When the band of the antisymmetric N-H stretch of NH2 bonded to Hf and Si (one mode per cell) at the reacting site after the step N-Hf(NH2)(NMe2)2* + NH3 → N-Hf(NH2)2(NMe2)* + HNMe2 (earlier: Hf(NMe2)4 binds at N-H and loses NMe2 as HNMe2, then NH3 replaces the grafted group's NMe2 with NH2, releasing HNMe2) on β-Si3N4(0001) with 6.0 NH2 and 6.0 NH per nm² (1.5 nm² cell) is calculated with r²SCAN+rVV10 (remark: the product may have lower forms), the mean length of the stretching bonds is 1.015 Å and the Cartesian force constant between the bond's two atoms (along the bond) is 40.5 eV/Å². We ran DFT-PBEsol on the band of the symmetric Si-C stretch of CH3 bonded to Si (mixed with the symmetric Si-O stretch of O bonded to two Si; one mode per cell) at the reacting site before the step O-SiMe3* + SiH2Cl2 → O-SiH2Cl* + SiMe3Cl (earlier: SiMe3(NMe2) binds at O-H and loses NMe2 as HNMe2) on OH-terminated α-cristobalite SiO2(101) with 4.9 single Si-OH groups per nm² (computational cell 1.6 nm² in area) and found that its mean length of the stretching bonds is 1.864 Å. We ran rev-vdW-DF2 on the band of the antisymmetric C-H stretch of CH3 bonded to Ir (2 modes per cell) at the reacting site after the step Pt(MeCp)Me3 → Pt(MeCp)Me2* + Me* on bare Ir(111) surface (computational cell 1.0 nm² in area) (remark: other bonds also changed, which the equation doesn't show; the product may have lower forms) and found that its mean length of the stretching bonds is 1.102 Å. We ran r²SCAN+rVV10 on the band of the symmetric Si-C stretch of CH3 bonded to Si (mixed with the Al-N stretch of NH bonded to Al and Si; Si-N stretch of NH bonded to Al and Si; the lower in wavenumber of 2 such; one mode per cell) at the reacting site after the step N-H* + SiMe3(NMe2) → N-SiMe3* + HNMe2 on AlN(10-10) surface with each top-layer Al capped by one NH2 and each top-layer N by one H (computational cell 0.9 nm² in area) (remark: the product may have lower forms) and found that its mean length of the stretching bonds is 1.880 Å and its Cartesian force constant between the bond's two atoms (along the bond) is 14.0 eV/Å². When the band of the Ga-O stretch of O bonded to Ga and W (mixed with the W-O stretch of O bonded to Ga and W; one mode per cell) at the reacting site after the step O-WF5* + H2O → O-WF4(OH)* + HF (earlier: WF6 binds at O-H and loses F as HF) on a-InGaZnO4 terminated by OH at an areal density of 6.9 nm⁻² (computational cell 1.2 nm² in area) is calculated with rev-vdW-DF2 (remark: one small patch, and a learned potential made the glass; the product may have lower forms), the mean length of the stretching bonds is 1.914 Å. When the band of the Si-H stretch of SiH bonded to B, two Si and Sn (one mode per cell) at the reacting site after the step BH3(g) → BH2* + H* (at the two atoms of one dimer (bare Si and bare Sn)) on clean Si(001)-2×1 (2.4 nm² cell) is calculated with DFT-PBEsol (remark: the product may have lower forms), the mean length of the stretching bonds is 1.522 Å. We ran r²SCAN+rVV10 on the band of the antisymmetric N-C stretch of CH3 bonded to N (mixed with the rock of CH3 bonded to N; the higher in wavenumber of 2 such; 2 modes per cell) at the reacting site after the step Hf(NMe2)4 → Hf(NMe2)3* + NMe2* on (2×2)-O/Ru(0001), 0.25 ML in hcp hollow sites (computational cell 1.0 nm² in area) (remark: the product may have lower forms) and found that its mean length of the stretching bonds is 1.450 Å, its Cartesian force constant between the bond's two atoms (along the bond) is 19.7 eV/Å² and its share of the named motion in the band is 73 %. When the band of the C-C stretch of CH3 bonded to C (mixed with the rock of CH3 bonded to C; bend of CH bonded to two C and Ru; the lower in wavenumber of 2 such; one mode per cell) at the reacting site after the step O-H* + Ru(EtCp)(dmpd) → O-Ru(EtCp)* + Hdmpd (dmpd = 2,4-dimethylpentadienyl) on hydroxylated (-111)-oriented monoclinic HfO2 surface with 2.3 × 10¹⁴ terminal and 2.3 × 10¹⁴ bridging OH per cm² (computational cell 1.3 nm² in area) is calculated with r²SCAN+rVV10 (remark: the product may have lower forms), the mean length of the stretching bonds is 1.522 Å, the Cartesian force constant between the bond's two atoms (along the bond) is 18.7 eV/Å² and the share of the named motion in the band is 35 %. When the band of the C-O stretch of O bonded to C and three Mo (one mode per cell) at the reacting site after the step W(CO)6 → W(CO)5* + CO* on bare Mo(110) surface (computational cell 1.1 nm² in area) is calculated with r²SCAN+rVV10 (remark: the product may have lower forms), the mean length of the stretching bonds is 1.348 Å and the Cartesian force constant between the bond's two atoms (along the bond) is 23.8 eV/Å².